DFT results

- CsLiPt3Ga4 (P4/mmm), (001) facet: GGA-PBE work function 1.73 eV
- Th2SbN2 (I4/mmm), (001) facet: r²SCAN work function 5.19 eV
- Pt2Au (Fd-3m), (111) surface: GGA-PBE work function 5.63 eV
- Mg5Cu3Sb5 (Imm2), (010) facet: r²SCAN work function 4.53 eV
- CaLaRh2Ge2 (Pmma), (001) facet: r²SCAN work function 2.28 eV
- AcRh2Si2 (I4/mmm), (103) surface: r²SCAN work function 3.41 eV
- NbPSe (Immm), (001) facet: r2SCAN+rVV10 work function 5.24 eV
- ThCr2Si2-type BaPd2As2 (I4/mmm), (102) facet: r²SCAN work function 3.82 eV
- BaSrAuSn (F-43m), (110) facet: r²SCAN work function 2.79 eV
- CsPt2 (Fd-3m), (100) facet: GGA-PBE work function 2.82 eV
- BaAu (Pnma), (101) facet: GGA-PBE work function 2.21 eV
- CsAu5Sn4 (P-3m1), (0001) surface: GGA-PBE work function 1.28 eV
- KIr2B2H (P4/mmm), (001) facet: r²SCAN work function 0.76 eV
- antiperovskite Sc3InN, (110) facet: r²SCAN work function 2.79 eV
- ThCoGa4 (Cmcm), (110) facet, ISPIN = 1: r2SCAN+rVV10 work function 3.76 eV
- rock-salt TiN (Fm-3m), (100) surface: GGA-PBE work function 2.90 eV; vs experiment: TiN (Fm-3m): work function 3.75 eV